First-principles data

[DD-PBE0 on HSE06 geometries] ZnO, complex formed by silver incorporated on the zinc sublattice and lithium incorporated on the zinc sublattice (AgZn–LiZn), charge 0, spin 1, about Cs symmetry, nucleus: Li with 4 O at 1.94 to 2.05 Å, part of the defect, 3.36 Å from the atom with the most spin: ⁷Li isotropic hyperfine coupling constant = -0.64 MHz, anisotropic ⁷Li hyperfine constant b (A∥ = a + 2b) = 0.92 MHz, CQ(⁷Li) = -0.10 MHz, net spin within the atom's Voronoi cell = -0.001 electrons
[HSE06] alpha-quartz SiO2, complex formed by carbon incorporated on the silicon sublattice and a lithium interstitial (C_Si–Li_i), charge 0, spin 1/2, about C1 symmetry, nucleus: Li with 4 O at 1.70 to 2.26 Å, part of the defect, 2.87 Å from the atom with the most spin: ⁷Li isotropic hyperfine coupling constant = 7.17 MHz, anisotropic ⁷Li hyperfine constant b (A∥ = a + 2b) = 1.08 MHz, CQ(⁷Li) = 0.27 MHz, η = 0.66, net spin within the atom's Voronoi cell = 0.009 electrons, s-projected spin magnetization within the atom's PAW sphere = 0.001 electrons